Simulation summary

When holes in monoclinic RbScCr2O8 (space group C2/m, No. 12) is calculated with r2SCAN + spin-orbit coupling, the thermopower at 600 K for a doping level of 1e+18 cm⁻³ is 757 μV/K, the thermopower at 600 K for a doping level of 1e+19 cm⁻³ is 559 μV/K, the thermopower at 600 K for a doping level of 1e+20 cm⁻³ is 361 μV/K and the thermopower at 600 K for a doping level of 1e+21 cm⁻³ is 169 μV/K.
When holes in orthorhombic Na2Zn2Si2O7 (space group Ama2, No. 40) is calculated with r2SCAN + spin-orbit coupling, the thermopower at 600 K for a doping level of 1e+18 cm⁻³ is 804 μV/K, the thermopower at 600 K for a doping level of 1e+19 cm⁻³ is 605 μV/K, the thermopower at 600 K for a doping level of 1e+20 cm⁻³ is 407 μV/K and the thermopower at 600 K for a doping level of 1e+21 cm⁻³ is 208 μV/K.